Compound & Case & Functional & Remark & ²H quadrupolar coupling constant (C_Q) [MHz] & Electric-field-gradient (EFG) asymmetry η \\
\hline
a-In–Ga–Zn–O with cation ratio In:Ga:Zn = 10:1:1 & H atom (of a hydroxyl; nearest O at 0.974 and 2.29 Å; its O has In at 2.24 Å (which has 6 O), In at 2.28 Å (6 O), In at 2.36 Å (6 O)) at interstitial H (charge +1; as a hydroxyl; nearest metals In at 2.5 Å, In at 2.6 Å, In at 2.7 Å, In at 2.9 Å and In at 3.1 Å) & HSE06 on r²SCAN geometries & such values missed their lab check, which had only other elements; a learned potential made the glass; includes a lasting rearrangement of the glass & 0.278 & 0.03 \\
amorphous Ga2O3 & H atom (of a hydroxyl; nearest O at 0.967 and 2.70 Å; its O has Ga at 1.96 Å (which has 5 O), Ga at 2.12 Å (4 O)) at interstitial H (charge -1; as a hydroxyl; nearest metals Ga at 2.4 Å, Ga at 2.7 Å, Ga at 3.6 Å, Ga at 3.7 Å and Ga at 3.7 Å) & LAK on r²SCAN geometries & such values missed their lab check, which had only other elements; a learned potential made the glass; metals trap two of the electrons, and in HSE06 such forms are almost never as stable as charge +1 & 0.308 & 0.03 \\
amorphous In-Ga-Zn oxide (In:Ga:Zn = 2:3:1) & H atom (of a hydroxyl; nearest O at 0.985 and 1.66 Å; its O has Zn at 2.02 Å (which has 5 O), In at 2.29 Å (5 O), In at 2.34 Å (4 O)) at interstitial H (charge -1; as a hydroxyl; nearest metals Zn at 2.4 Å, In at 2.5 Å, In at 2.5 Å, In at 2.6 Å and In at 2.9 Å) & DFT-r2SCAN & such values missed their lab check, which had only other elements; a learned potential made the glass; metals trap two of the electrons, and in HSE06 such forms are almost never as stable as charge +1; includes a lasting rearrangement of the glass & 0.221 & 0.01 \\
amorphous In-Ga-Zn oxide (In:Ga:Zn = 1:3:6) & H atom (of a hydroxyl; nearest O at 1.002 and 1.73 Å; its O has Zn at 2.03 Å (which has 4 O), Zn at 2.11 Å (5 O), In at 2.28 Å (5 O)) at interstitial H (charge +1; as a hydroxyl; nearest metals Zn at 2.4 Å, Zn at 2.5 Å, Zn at 2.7 Å, Ga at 2.9 Å and In at 2.9 Å) & HSE06 on r²SCAN geometries & such values missed their lab check, which had only other elements; a learned potential made the glass & 0.193 & 0.04 \\
amorphous In-Zn oxide (In:Zn = 1:1) & H atom (of a hydroxyl; nearest O at 1.040 and 1.45 Å; its O has In at 2.12 Å (which has 5 O), In at 2.16 Å (5 O), Zn at 2.46 Å (5 O)) at interstitial H (charge +1; as a hydroxyl; nearest metals Zn at 2.4 Å, In at 2.5 Å, Zn at 2.6 Å, In at 2.7 Å and Zn at 2.7 Å) & HSE06 on r²SCAN geometries & such values missed their lab check, which had only other elements; a learned potential made the glass; includes a lasting rearrangement of the glass & 0.117 & 0.12 \\
amorphous gallium zinc oxide with an atomic Ga:Zn ratio of 2:1 & H atom (of a hydroxyl; nearest O at 0.984 and 1.88 Å; its O has Zn at 1.94 Å (which has 4 O), Zn at 2.03 Å (3 O), Zn at 2.10 Å (4 O)) at interstitial H (charge -1; as a hydroxyl; nearest metals Zn at 2.6 Å, Zn at 2.6 Å, Zn at 2.6 Å, Zn at 2.7 Å and Zn at 2.7 Å) & LAK on r²SCAN geometries & such values missed their lab check, which had only other elements; a learned potential made the glass; metals trap two of the electrons, and in HSE06 such forms are almost never as stable as charge +1; includes a lasting rearrangement of the glass & 0.235 & 0.01 \\
amorphous indium zinc oxide with an atomic In:Zn ratio of 1:3 & H atom (of a hydroxyl; nearest O at 0.987 and 1.82 Å; its O has Zn at 1.98 Å (which has 4 O), In at 2.28 Å (5 O)) at interstitial H (charge +1; as a hydroxyl; nearest metals Zn at 2.3 Å, In at 2.7 Å, Zn at 2.7 Å, Zn at 2.8 Å and In at 2.8 Å) & HSE06 on r²SCAN geometries & such values missed their lab check, which had only other elements; a learned potential made the glass & 0.234 & 0.02 \\
a-In–Ga–Zn–O with cation ratio In:Ga:Zn = 2:1:1 & H atom (neighbours Zn at 1.61 Å (which has 3 O), In at 2.09 Å (5 O); nearest O at 2.46 and 2.65 Å) at interstitial H (charge -1; as H on metal; nearest metals Zn at 1.6 Å, In at 2.1 Å, Ga at 2.7 Å, Zn at 2.8 Å and In at 3.2 Å) & DFT-r2SCAN & such values missed their lab check, which had only other elements; a learned potential made the glass; usually not the lowest form at this charge & 0.063 & 0.22 \\
amorphous In-Ga-Zn oxide (In:Ga:Zn = 3:1:1) & H atom (neighbours Ga at 1.63 Å (which has 4 O), In at 2.32 Å (5 O); nearest O at 2.58 and 2.59 Å) at an O vacancy holding one H (charge -1; as H on metal; the missing O was bonded to 3 In and 1 Ga; nearest metals Ga at 1.7 Å, In at 2.4 Å, In at 2.6 Å, In at 2.9 Å and In at 3.4 Å) & HSE06 on r²SCAN geometries & such values missed their lab check, which had only other elements; a learned potential made the glass; it may ionize in a larger cell; metals trap two of the electrons, and in HSE06 such forms are almost never as stable as charge +1; includes a lasting rearrangement of the glass & 0.058 & 0.24 \\
amorphous indium gallium oxide with an atomic In:Ga ratio of 1:1 & H atom (neighbours Ga at 1.68 Å (which has 4 O); nearest O at 2.47 and 2.66 Å) at an O vacancy holding two H (charge 0; as two H on metals; the missing O was bonded to 1 In and 2 Ga; nearest metals Ga at 1.8 Å, In at 2.1 Å, Ga at 2.9 Å, Ga at 3.0 Å and Ga at 3.3 Å) & LAK on r²SCAN geometries & such values missed their lab check, which had only other elements; a learned potential made the glass; includes a lasting rearrangement of the glass & 0.049 & 0.21 \\
amorphous InGaZnO4 & H atom (neighbours Zn at 1.64 Å (which has 4 O), Zn at 1.77 Å (3 O); nearest O at 2.57 and 2.67 Å) at an O vacancy holding one H (charge -1; as H on metal; the missing O was bonded to 1 In, 1 Ga and 2 Zn; nearest metals Zn at 1.9 Å, Zn at 2.1 Å, In at 2.7 Å, Ga at 2.7 Å and Zn at 3.1 Å) & HSE06 on r²SCAN geometries & such values missed their lab check, which had only other elements; a learned potential made the glass; metals trap two of the electrons, and in HSE06 such forms are almost never as stable as charge +1 & 0.063 & 0.23 \\
In$_{2}$O$_{3}$ (amorphous) & H atom (neighbours In at 1.88 Å (which has 4 O), In at 2.17 Å (5 O); nearest O at 2.81 and 2.81 Å) at an O vacancy holding one H (charge +1; as H on metal; the missing O was bonded to 4 In; nearest metals In at 2.2 Å, In at 2.2 Å, In at 2.4 Å, In at 2.6 Å and In at 3.6 Å) & LAK on r²SCAN geometries & such values missed their lab check, which had only other elements; a learned potential made the glass; includes a lasting rearrangement of the glass & 0.044 & 0.37 \\
amorphous In-Ga-Zn oxide (In:Ga:Zn = 4:1:1) & H atom (neighbours In at 1.95 Å (which has 5 O), In at 2.00 Å (5 O), In at 2.29 Å (4 O); nearest O at 2.83 and 2.87 Å) at an O vacancy holding two H (charge 0; as two H on metals; the missing O was bonded to 3 In and 1 Zn; nearest metals In at 2.1 Å, In at 2.1 Å, In at 2.1 Å, In at 3.3 Å and In at 3.8 Å) & HSE06 on r²SCAN geometries & such values missed their lab check, which had only other elements; a learned potential made the glass; includes a lasting rearrangement of the glass & 0.042 & 0.66 \\
a-In–Ga–Zn–O with cation ratio In:Ga:Zn = 3:1:2 & H atom (neighbours In at 1.96 Å (which has 5 O), In at 2.00 Å (5 O); nearest O at 2.73 and 2.89 Å) at an O vacancy holding one H (charge -1; as H on metal; the missing O was bonded to 3 In; nearest metals In at 1.5 Å, In at 2.2 Å, Ga at 2.5 Å, In at 2.7 Å and In at 3.5 Å) & HSE06 on r²SCAN geometries & such values missed their lab check, which had only other elements; a learned potential made the glass; it may ionize in a larger cell; metals trap two of the electrons, and in HSE06 such forms are almost never as stable as charge +1; includes a lasting rearrangement of the glass & 0.054 & 0.12 \\
a-In–Ga–Zn–O with cation ratio In:Ga:Zn = 2:1:2 & H atom (neighbours Zn at 1.59 Å (which has 3 O), Zn at 1.75 Å (4 O); nearest O at 2.41 and 2.54 Å) at interstitial H (charge -1; as H on metal; nearest metals Zn at 1.6 Å, Zn at 1.7 Å, Ga at 2.8 Å, Zn at 3.3 Å and Ga at 3.3 Å) & HSE06 on r²SCAN geometries & such values missed their lab check, which had only other elements; a learned potential made the glass; usually not the lowest form at this charge & 0.079 & 0.27 \\
amorphous indium zinc oxide with an atomic In:Zn ratio of 1:5 & H atom (of a hydroxyl; nearest O at 0.977 and 1.93 Å; its O has Zn at 1.99 Å (which has 4 O), Zn at 2.00 Å (4 O), Zn at 2.08 Å (4 O)) at interstitial H (charge +1; as a hydroxyl; nearest metals Zn at 2.5 Å, Zn at 2.5 Å, Zn at 2.5 Å, Zn at 2.6 Å and Zn at 2.7 Å) & HSE06 on r²SCAN geometries & such values missed their lab check, which had only other elements; a learned potential made the glass & 0.257 & 0.02 \\
amorphous Ga-Zn oxide (Ga:Zn = 1:5) & H atom (of a hydroxyl; nearest O at 1.015 and 1.59 Å; its O has Ga at 1.91 Å (which has 4 O), Zn at 2.02 Å (4 O), Zn at 2.21 Å (4 O)) at interstitial H (charge -1; as a hydroxyl; nearest metals Zn at 2.2 Å, Ga at 2.3 Å, Zn at 2.5 Å, Zn at 2.6 Å and Zn at 2.7 Å) & LAK on r²SCAN geometries & such values missed their lab check, which had only other elements; a learned potential made the glass; metals trap two of the electrons, and in HSE06 such forms are almost never as stable as charge +1; includes a lasting rearrangement of the glass & 0.153 & 0.15 \\
a-In–Ga–Zn–O with cation ratio In:Ga:Zn = 1:1:2 & H atom (of a hydroxyl; nearest O at 0.979 and 1.78 Å; its O has Zn at 1.96 Å (which has 4 O), In at 2.13 Å (5 O)) at interstitial H (charge +1; as a hydroxyl; nearest metals Zn at 2.3 Å, In at 2.5 Å, Zn at 2.6 Å, In at 2.7 Å and Zn at 3.2 Å) & LAK on r²SCAN geometries & such values missed their lab check, which had only other elements; a learned potential made the glass & 0.245 & 0.10 \\
a-In–Ga–Zn–O with cation ratio In:Ga:Zn = 1:4:1 & H atom (neighbours Ga at 1.57 Å (which has 4 O); nearest O at 2.56 and 2.74 Å; H at 2.10 Å) at an O vacancy holding two H (charge 0; as two H on metals; the missing O was bonded to 1 In and 2 Ga; nearest metals Ga at 2.1 Å, Ga at 2.4 Å, In at 2.5 Å, Ga at 2.9 Å and Ga at 3.3 Å) & DFT-r2SCAN & such values missed their lab check, which had only other elements; a learned potential made the glass & 0.069 & 0.08 \\
amorphous Ga-Zn oxide (Ga:Zn = 1:2) & H atom (neighbours Zn at 1.64 Å (which has 4 O), Zn at 1.79 Å (4 O); nearest O at 2.46 and 2.68 Å) at interstitial H (charge -1; as H on metal; nearest metals Zn at 1.6 Å, Zn at 1.8 Å, Ga at 2.8 Å, Ga at 2.9 Å and Ga at 3.1 Å) & HSE06 on r²SCAN geometries & such values missed their lab check, which had only other elements; a learned potential made the glass; usually not the lowest form at this charge & 0.063 & 0.33 \\
a-In–Ga–Zn–O with cation ratio In:Ga:Zn = 1:2:1 & H atom (of a hydroxyl; nearest O at 1.008 and 1.55 Å; its O has Ga at 1.95 Å (which has 3 O), In at 2.14 Å (6 O)) at interstitial H (charge -1; as a hydroxyl; nearest metals Ga at 2.4 Å, In at 2.5 Å, Ga at 2.8 Å, Ga at 2.9 Å and In at 3.0 Å) & HSE06 on r²SCAN geometries & such values missed their lab check, which had only other elements; a learned potential made the glass; it may ionize in a larger cell; metals trap two of the electrons, and in HSE06 such forms are almost never as stable as charge +1; includes a lasting rearrangement of the glass & 0.177 & 0.08 \\
amorphous Ga-Zn oxide (Ga:Zn = 5:1) & H atom (neighbours Ga at 1.68 Å (which has 4 O), Zn at 1.79 Å (3 O); nearest O at 2.45 and 2.63 Å; H at 2.29 Å) at an O vacancy holding two H (charge 0; as two H on metals; the missing O was bonded to 2 Ga and 2 Zn; nearest metals Zn at 1.8 Å, Ga at 2.0 Å, Ga at 2.1 Å, Zn at 2.3 Å and Ga at 3.3 Å) & DFT-r2SCAN & such values missed their lab check, which had only other elements; a learned potential made the glass & 0.072 & 0.10 \\
a-In–Ga–Zn–O with cation ratio In:Ga:Zn = 5:1:3 & H atom (neighbours Ga at 1.61 Å (which has 4 O), Zn at 1.78 Å (3 O); nearest O at 2.26 and 2.57 Å) at an O vacancy holding one H (charge -1; as H on metal; the missing O was bonded to 1 Ga and 2 Zn; nearest metals In at 1.6 Å, In at 1.8 Å, Zn at 1.9 Å, Zn at 3.5 Å and In at 3.6 Å) & HSE06 on r²SCAN geometries & such values missed their lab check, which had only other elements; a learned potential made the glass; it may ionize in a larger cell; metals trap two of the electrons, and in HSE06 such forms are almost never as stable as charge +1 & 0.084 & 0.26 \\
amorphous In-Ga-Zn oxide (In:Ga:Zn = 1:3:2) & H atom (of a hydroxyl; nearest O at 0.975 and 2.18 Å; its O has Ga at 1.91 Å (which has 4 O), Zn at 2.02 Å (4 O), In at 2.53 Å (5 O)) at interstitial H (charge +1; as a hydroxyl; nearest metals Ga at 2.4 Å, Zn at 2.5 Å, Ga at 2.9 Å, In at 3.0 Å and In at 3.0 Å) & LAK on r²SCAN geometries & such values missed their lab check, which had only other elements; a learned potential made the glass & 0.266 & 0.07 \\
a-In–Ga–Zn–O with cation ratio In:Ga:Zn = 1:1:4 & H atom (neighbours In at 1.77 Å (which has 5 O); nearest O at 2.45 and 2.72 Å) at interstitial H (charge -1; as H on metal; nearest metals In at 1.8 Å, Ga at 2.4 Å, Zn at 2.6 Å, Zn at 2.7 Å and Ga at 3.3 Å) & HSE06 on r²SCAN geometries & such values missed their lab check, which had only other elements; a learned potential made the glass; usually not the lowest form at this charge & 0.051 & 0.13 \\
amorphous indium gallium oxide with an atomic In:Ga ratio of 1:2 & H atom (of a hydroxyl; nearest O at 0.972 and 2.10 Å; its O has Ga at 1.95 Å (which has 5 O), In at 2.29 Å (5 O)) at interstitial H (charge -1; as a hydroxyl; nearest metals Ga at 2.4 Å, In at 2.5 Å, In at 2.8 Å, Ga at 2.9 Å and Ga at 3.0 Å) & HSE06 on r²SCAN geometries & such values missed their lab check, which had only other elements; a learned potential made the glass; it may ionize in a larger cell; metals trap two of the electrons, and in HSE06 such forms are almost never as stable as charge +1 & 0.279 & 0.04 \\